DFT results

α-cristobalite SiO2(101) with 4.9 single silanols per nm², C atom (in a molecule with no bond to the surface; bonded to N and 3 C) of intact adsorbed tBuNH2, coverage 0.61 per nm²; HSE06 ΔSCF on r2SCAN+rVV10 geometries (remark: its lab check passed, but had no case like this); binding energy E_b of the carbon 1s level with respect to the vacuum level of the surface without adsorbates (calibrated to one measured line) 291.71 eV
bare Ru(0001) surface, C atom (bonded to O and Cr, and to 3 Ru of the surface; one of 3 alike) of intact adsorbed Cr(CO)6, adsorbed at a surface density of 0.99 × 10¹⁴ per cm²; RPBE ΔSCF on r2SCAN+rVV10 geometries (remark: its lab check passed, but had no case like this; at best metastable, as a reacted form is lower); binding energy of the C 1s photoemission line (zero at the Fermi level, calibrated using one measured line) 285.24 eV
hydroxylated m-HfO2(-111) slab with 2.3 singly coordinated and 2.3 bridge-bonded OH groups per nm² of surface, C atom (bonded to 3 H and O; C-O 1.39 Å) of intact adsorbed Ti(OMe)4, adsorbed at a surface density of 0.76 × 10¹⁴ per cm²; r2SCAN ΔSCF on r2SCAN+rVV10 geometries (remark: its lab check passed, but had no case like this; a bond of the surface opens); binding energy E_b of the carbon 1s level with respect to the vacuum level of the surface without adsorbates (calibrated to one measured line) 292.65 eV
bare β-Si3N4(0001), C atom (in C8H12Pt; bonded to H and 2 C, and to Si of the surface) of reacted Pt(MeCp)Me3 (split into C9H15Pt (on N and Si) and H (on N)), coverage 0.67 per nm²; PBEsol ΔSCF on r2SCAN+rVV10 geometries (remark: its lab check passed, but had no case like this; the surface is metastable, as it has a lower form; other products may be lower); binding energy E_b of the carbon 1s level with respect to the vacuum level of the surface without adsorbates (calibrated to one measured line) 289.99 eV